Simulation summary

* a-InGaZnO (In:Ga:Zn = 3:2:1), O atom (bonded to 3 In and 1 Zn; 2.55 Å from the defect) at an O vacancy holding one H (charge +1; as H on metal; the missing O was bonded to 2 In and 1 Ga; nearest metals In at 1.9 Å, In at 2.1 Å, Ga at 2.7 Å, Ga at 3.1 Å and Ga at 3.4 Å): r2SCAN meta-GGA (remark: not checked against measurements; a learned potential made the glass; without the cell's charged background, about 0.2 eV higher per unit of positive charge; with the core hole its sign may differ) O 1s XPS binding energy shift (initial-state approximation) referenced to the mean of all O sites in the defect-free film -0.19 eV, O 1s binding energy shift without final-state effects, relative to the same atom in the absence of the defect 0.07 eV
* InGaZnO4 in a low-density amorphous state at 5.24 g/cm³, O atom (bonded to 2 Ga and 2 Zn; 3.78 Å from the defect) at an O vacancy with one H 2.5 Å away (charge -1; as H on metal; the missing O was bonded to 2 In and 2 Zn; the metals nearest to the vacant site are In at 1.7 Å, Zn at 1.8 Å, In at 2.1 Å, Zn at 2.3 Å and Ga at 3.4 Å): r2SCAN meta-GGA (remark: not checked against measurements; a learned potential made the glass; it may ionize in a larger cell; metals trap two of the electrons, and in HSE06 such forms are almost never as stable as charge +1; without the cell's charged background, about 0.2 eV higher per unit of positive charge; with the core hole its sign may differ) O 1s XPS binding energy shift (initial-state approximation) referenced to the mean of all O sites in the defect-free film 0.57 eV, O 1s binding energy shift without final-state effects, relative to the same atom in the absence of the defect -0.13 eV
* non-crystalline In-Ga oxide of metal composition In:Ga = 1:5, O atom (bonded to 1 In and 2 Ga; 3.46 Å from the defect) at an O vacancy (charge 0; the missing O was bonded to 3 Ga; nearest metals Ga at 1.4 Å, Ga at 1.7 Å, Ga at 2.1 Å, Ga at 3.1 Å and Ga at 3.6 Å): r2SCAN meta-GGA (remark: not checked against measurements; a learned potential made the glass; with the core hole its sign may differ) O 1s XPS binding energy shift (initial-state approximation) referenced to the mean of all O sites in the defect-free film 0.02 eV, O 1s binding energy shift without final-state effects, relative to the same atom in the absence of the defect 0.14 eV
* amorphous In-Ga oxide (In:Ga = 1:2), O atom (bonded to 1 In and 2 Ga; 3.53 Å from the defect) at an O vacancy (charge +2; the missing O was bonded to 1 In and 2 Ga; nearest metals Ga at 2.0 Å, Ga at 2.3 Å, In at 2.5 Å, Ga at 2.9 Å and Ga at 3.1 Å): r2SCAN meta-GGA (remark: not checked against measurements; a learned potential made the glass; without the cell's charged background, about 0.2 eV higher per unit of positive charge; with the core hole its sign may differ) O 1s XPS binding energy shift (initial-state approximation) referenced to the mean of all O sites in the defect-free film 0.23 eV, O 1s binding energy shift without final-state effects, relative to the same atom in the absence of the defect 0.08 eV